With r2SCAN+D3(BJ), we obtain for the neutral H_i defect in WTaS3Se (Pm, #6) (relative to the pure elements, supercell of 24 atoms) a formation energy of -0.27 eV.
With r2SCAN meta-GGA, we obtain for the neutral V_Fe defect in NiFeBaP2 (C2, #5) (relative to the pure elements, supercell of 30 atoms) a formation energy of 1.31 eV.
With PET-OMat-S+D3(BJ) (machine-learned potential), we obtain for a neutral S vacancy in H3SBr (R3m) (35-atom cell, from the pure elements) a formation energy of 1.29 eV.
With r2SCAN+SOC, we obtain for the neutral V_Zr defect in TaZr3Hf3N8 (R-3m, #166) (relative to the pure elements, supercell of 30 atoms) (remark: doubtful: it includes the strain energy of another functional's geometry) a formation energy of 2.94 eV.
With r2SCAN meta-GGA, we obtain for the neutral Ta_Sr defect (site 1 of 2) in Ti2TaSr3O9 (P-3m1, #164) (relative to the pure elements, supercell of 45 atoms) a formation energy of 6.73 eV.
With r2SCAN meta-GGA, we obtain for the neutral H_i defect in Zn2Cd4Se5Te (Cm, #8) (relative to the pure elements, supercell of 36 atoms) a formation energy of 2.28 eV.
Calculations on the neutral V_Pt defect (site 3 of 4) in Pt9TiSc2 (P4/mmm, #123) (relative to the pure elements, supercell of 24 atoms) with rev-vdW-DF2 (remark: doubtful: it includes the strain energy of another functional's geometry) yield a formation energy of 2.32 eV.
With r2SCAN meta-GGA, we obtain for the neutral Cu_Al defect in Al4CuNi2Pt (Pmmm, #47) (relative to the pure elements, supercell of 32 atoms) a formation energy of 0.93 eV.
With DFT-LDA, we obtain for a neutral Al vacancy in Mg6ZnAl (P-6m2) (48-atom cell, from the pure elements) a formation energy of 0.64 eV.
With HSE06 hybrid DFT, we obtain for the neutral Y_i defect in SnAu5Y6 (Cmmm, #65) (relative to the pure elements, supercell of 36 atoms) (remark: doubtful: it includes the strain energy of another functional's geometry) a formation energy of 3.06 eV.
With WC, we obtain for the neutral Br_Cl defect in Tl2SeCl2Br4 (I4/m, #87) (relative to the pure elements, supercell of 36 atoms) a formation energy of 0.17 eV.
With DFT (PBEsol), we obtain for the neutral C_i defect in Ga5PdLa (P4/mmm, #123) (relative to the pure elements, supercell of 28 atoms) a formation energy of 1.42 eV.
Calculations on the neutral V_Ru defect (next to 8 Ru and 4 Ta) in CoRu5Ta2 (P4/mmm, #123) (relative to the pure elements, supercell of 32 atoms) with r2SCAN+rVV10 (remark: doubtful: it includes the strain energy of another functional's geometry) yield a formation energy of 2.74 eV.
With r2SCAN meta-GGA, we obtain for the neutral Te_I defect in In2AgTe3I (P1, #1) (relative to the pure elements, supercell of 28 atoms) a formation energy of 1.40 eV.
Calculations on a neutral Se-on-S antisite in AlPSSe3 (P1) (36-atom cell, from the pure elements) with PET-OMat-S+D3(BJ) (machine-learned potential) yield a formation energy of 0.47 eV.
Calculations on a neutral Se-on-S antisite in Cd2Hg2SSe3 (R3m) (32-atom cell, from the pure elements) with HSE06 hybrid DFT (remark: doubtful: it includes the strain energy of another functional's geometry) yield a formation energy of -0.07 eV.
With DFT-LDA, we obtain for a neutral Mg vacancy in Ba2Mg3Al (R-3m) (24-atom cell, from the pure elements) (remark: doubtful: it includes the strain energy of another functional's geometry) a formation energy of 1.23 eV.
With MACE-MPA-0 (machine-learned potential), we obtain for the neutral V_C defect (site 2 of 3) in Ti3Ta5C8 (C2/m, #12) (relative to the pure elements, supercell of 32 atoms) a formation energy of 0.68 eV.
With N12, we obtain for the neutral V_S defect in ordered InSe0.75S0.25 (P-3m1, #164) (relative to the pure elements, supercell of 48 atoms) (remark: doubtful: it includes the strain energy of another functional's geometry) a formation energy of 2.32 eV.
With HSE06 hybrid DFT, we obtain for the neutral Ni_Bi defect in BiIn2Ni3 (P-6m2, #187) (relative to the pure elements, supercell of 36 atoms) (remark: doubtful: it includes the strain energy of another functional's geometry) a formation energy of 1.38 eV.
Calculations on the neutral V_Mo defect (site 3 of 3) in AgMo7 (P4/mmm, #123) (32-atom host supercell, Mo-rich regime) with DFT (PBEsol) yield a formation energy of 2.96 eV.
Calculations on the neutral Pd_As defect (site 2 of 3) in Pd3MnCa2As4 (P-4m2, #115) (relative to the pure elements, supercell of 30 atoms) with DFT (PBEsol) yield a formation energy of 0.48 eV.
Calculations on the neutral Cu_Al defect in AlCu3La2 (P63/mmc, #194) (relative to the pure elements, supercell of 36 atoms) with r2SCAN+SOC (remark: doubtful: it includes the strain energy of another functional's geometry) yield a formation energy of 1.01 eV.
Calculations on the neutral Bi_P defect in Ti2PBi (P63/mmc, #194) (relative to the pure elements, supercell of 32 atoms) with DFT (PBEsol) yield a formation energy of 3.44 eV.